muriate of potash (KCl), (110) facet, thickness t = 13.3 Å by PBEsol → calculated direct band gap 4.469 eV; vs expt.: bulk KCl (NaCl type, Fm-3m): band gap = 8.5 eV
ordered TiPtGe0.5Si0.5 (R3m, #160) by PBEsol → average volume per atom 16.9 Å3/atom
ordered W0.5Mo0.5PI (Pmc21, #26) by optB86b-vdW → formation energy per atom -0.08 eV per atom
K5 Rb1 S6 (Amm2, #38), V_{S}⁰ (site 1 of 2), periodic cell with 36 atoms by PBEsol0 → calculated largest gap near E_F 3.254 eV, calculated energy separation between the highest filled and lowest empty states 3.254 eV
Nb4Ag3Al6Si3 (Pmm2) by PET-OMat-S (machine-learned potential) → formation energy per atom -0.22 eV per atom
ordered Hf0.25Zr0.5Ti0.25N (P4/mmm, #123) by LDA (VWN) → density of electronic states g(E) within roughly 0.4 eV on either side of the Fermi level 0.394 states/eV per atom
Ga1 In1 Pt1 (F-43m, #216) by PBEsol → unit-cell edge length a 6.170 Å, density 10.74 g/cm^3, nearest-neighbor distance averaged over all atoms 2.672 Å, minimum interatomic distance 2.672 Å
(11-20)-oriented C2 Sc1 Ta1 surface (R-3m, #166), thickness t = 7.9 Å by r²SCAN+SOC → calculated E_g 0.00 eV
delafossite silver indium oxide, P_{O}, 1/14 substitution by PBE+D3(BJ) → total spin magnetic moment of the cell 1 μ_B, max. atomic spin moment m_s 0.393 μ_B
Sn2GeSi (Cm) by r2SCAN (remark: doubtful: it includes the strain energy of another functional's geometry) → alloy formation enthalpy from the R3m parent compounds Ge3Si and Sn3Si 8.826 meV per atom
zinc(II) oxide (ZnO) (P42/mnm, #136), Li_{i}⁰, (001)-oriented, in-plane biaxial strain of +3%, supercell size 32 atoms by PBEsol → maximum host-atom displacement 0.289 Å
(110)-oriented CsCl-type IrAl surface, thickness t = 12.7 Å by PBEsol → surface energy σ 2.05 J/m^2
InAl2BP4 (P3m1) by PBE0@PBE → calculated direct band gap 1.607 eV
aluminium monoselenide (AlSe) (C2/m, #12), freestanding sheet, thickness of 3 layers by r²SCAN+D3(BJ) → CBM depth below vacuum 3.45 eV
(0001)-oriented α-quartz germanium oxide surface (P3221, #154), thickness t = 7.6 Å by PBEsol → VBM depth below vacuum 8.24 eV
(0001)-oriented β-germanium(IV) nitride surface (P63/m, #176), thickness t = 4.7 Å by HSE06@PBE → VBM depth below vacuum 6.94 eV
Ba2 Ca1 O1 Pb1 (P4/mmm, #123) by SevenNet-l3i5 (machine-learned potential) → bulk modulus K 36 GPa
CdO (Fm-3m), (110) surface, 6.7 Å film by MACE-MPA-0 (machine-learned potential) → surface energy σ 1.08 J/m^2; vs expt.: CdO (Fm-3m): mean surface energy = 0.5 J/m² (rough surface enthalpy from heat of dissolution of powder, heat of solution calorimetry)
aluminium arsenide (AlAs), (110) facet, thickness t = 22.3 Å by PBE+D3(BJ) → surface energy σ 0.96 J/m^2
Hf1 Nb1 S4 (P-3m1, #164), V_{Hf}⁰, 24 atoms per supercell, pure elements as reference by r²SCAN+D3(BJ) → E_form 9.62 eV
rock-salt SnTe (Fm-3m), (001) surface, 15.7 Å film by WC (remark: doubtful: it includes the strain energy of another functional's geometry) → surface energy σ 0.27 J/m^2
SnHgSeTe (R3m), sheet, 2 layers by LDA → density of electronic states g(E) within roughly 0.2 eV on either side of the Fermi level 0.161 states/eV per atom
silver pertechnetate (AgTcO4) (I41/a, #88), (001) facet, thickness t = 5.5 Å by PBE → CBM depth below vacuum 5.60 eV
boron nitride (BN), Sn_{B} in a sheet, +1.6% in-plane biaxial strain, 1 in 16 substituted by PBEsol (remark: doubtful) → CBM depth below vacuum 4.75 eV